Calculated properties

We ran RPBE on Cd on Al's site in θ-CuAl2 in I4/mcm (remark: not checked against measurements) and found that its algebraically smallest eigenvalue of Pij, the elastic dipole tensor (positive if the crystal expands) is 3.1 eV, its middle principal value of the elastic dipole tensor Pij (positive = expands the crystal) is 3.8 eV and its largest eigenvalue of the defect force-dipole tensor (positive when the defect expands the lattice) is 5.2 eV.

We ran HISS on self-trapped holes (a peroxide at charge +2) in amorphous Ga-Zn oxide (Ga:Zn = 2:1) (on atoms within a few Å of an O site at the top of the valence band, originally bonded to Zn at 1.86 Å, Zn at 1.87 Å, Zn at 1.90 Å) (remark: a learned potential made the glass; not checked against measurements, and a related check on crystals missed; a single hole may be bound too weakly; one site in one model) and found that its trap depth Ec − Et (+1/+2) is 2.54 eV, its trap depth Ec − Et (0/+1) is 3.25 eV, its trap level Et − Ev (+1/+2) is 1.26 eV and its trap level Et − Ev (0/+1) is 0.55 eV.